DFT results

PET-MAD-S 1.6+D3(BJ) (machine-learned potential) predicts that HgZnTe2 (P3m1) (P3m1 order with 17% unlike pairs) has a V/N of 31.3 Å³ per atom.